DFT results

r²SCAN+rVV10 run on NaTl3U2S6 in C2/m finished: magnetisation = 0.15 T, spin polarisation at Fermi level = 100 %
DFT (r2SCAN) run on Ba2Cu3O4Cl2 in I4/mmm finished: magnetisation = 0.052 T, spin polarisation at Fermi level = 51 %
DFT (r2SCAN) run on cubic copper oxyselenite finished: magnetisation = 0.13 T [lab value: saturation moment per atom = 0.151 μB (single crystal, 5 K, magnetometry)]
DFT (r2SCAN) run on PdSbTi in Pnma finished: magnetisation = 0.21 T, spin polarisation at Fermi level = 88 %
DFT (r2SCAN) run on Ra3AmTa2O9 in P-3m1 finished: magnetisation = 0.34 T, spin polarisation at Fermi level = 100 %
DFT (r2SCAN) run on V3FeRu in C2/m finished: magnetisation = 0.32 T, spin polarisation at Fermi level = 26 %
DFT (r2SCAN) run on Co₆Fe₂NiY₃ in R3̄m finished: magnetisation = 0.86 T, spin polarisation at Fermi level = -36 %
DFT (r2SCAN) run on TiFeCo2 in Fm-3m finished: magnetisation = 1.35 T, spin polarisation at Fermi level = 56 %
r²SCAN+U run on Fe₁₉O₄₈Si₁₂ in P1̄ finished: magnetisation = 0.027 T
DFT (r2SCAN) run on La12InSn3 in P4/mmm finished: magnetisation = 0.077 T, spin polarisation at Fermi level = -3 %
r²SCAN+U run on AmCa₃Mn₂O₈ in P4mm finished: magnetisation = 0.41 T, spin polarisation at Fermi level = 71 %
DFT (r2SCAN) run on CrGa₂Pt₉ in P4/mmm finished: magnetisation = 0.18 T, spin polarisation at Fermi level = 34 %
r²SCAN+U+rVV10 run on CuCdCl₄·4H₂O in P1̄ finished: magnetisation = 0.053 T
DFT (r2SCAN) run on Al₃Ba₄Ga in Pmm2 finished: magnetisation = 0.091 T, spin polarisation at Fermi level = -6 %
DFT (r2SCAN) run on CaIrO₆Tl₂ in P2₁/c finished: magnetisation = 0.10 T, spin polarisation at Fermi level = -78 %
r²SCAN+U run on Ac₃CeO₈Rb₄ in R3̄m finished: magnetisation = 0.035 T
r²SCAN+rVV10 run on GaLa₄OSb in Cmcm finished: magnetisation = 0.087 T, spin polarisation at Fermi level = 32 %
DFT (r2SCAN) run on N₆Na₃NpU₂ in C2/m finished: magnetisation = 0.26 T, spin polarisation at Fermi level = 100 %
r²SCAN+U run on Sr2NiNbO6 in C2/m finished: magnetisation = 0.096 T, spin polarisation at Fermi level = 100 %
DFT (r2SCAN) run on Ni8Rh in I4/mmm finished: magnetisation = 0.85 T, spin polarisation at Fermi level = -72 %
r²SCAN+U run on Ac₂CaNpO₆ in P2₁/c finished: magnetisation = 0.21 T
r²SCAN+rVV10 run on Na₂PuScSe₄ in P2/m finished: magnetisation = 0.30 T
DFT (r2SCAN) run on OPdPuTe₂ in P4/nmm finished: magnetisation = 0.47 T, spin polarisation at Fermi level = 77 %
DFT (r2SCAN) run on S₆Ta₃Ti in P6₃22 finished: magnetisation = 0.066 T, spin polarisation at Fermi level = 81 %
DFT (r2SCAN) run on Co₂Ni₆Pt in C2/m finished: magnetisation = 1.00 T, spin polarisation at Fermi level = -70 %
DFT (r2SCAN) run on Sc2Co2Ge in Immm finished: magnetisation = 0.15 T, spin polarisation at Fermi level = -13 %
DFT (r2SCAN) run on MnPt₉Sn₂ in P4/mmm finished: magnetisation = 0.32 T, spin polarisation at Fermi level = 7 %
DFT (r2SCAN) run on Sc12Co6Ga in Im-3 finished: magnetisation = 0.029 T, spin polarisation at Fermi level = -36 %
DFT (r2SCAN) run on Y8CuAg2 in Cm finished: magnetisation = 0.031 T, spin polarisation at Fermi level = -11 %
DFT (r2SCAN) run on Mn₃MoPt₁₂ in P4/mmm finished: magnetisation = 0.73 T, spin polarisation at Fermi level = 24 %
DFT (r2SCAN) run on AgFeSc₃ in P2₁/m finished: magnetisation = 0.043 T, spin polarisation at Fermi level = -44 %
DFT (r2SCAN) run on CrFeRh₁₄ in P4/mmm finished: magnetisation = 0.042 T, spin polarisation at Fermi level = 2 %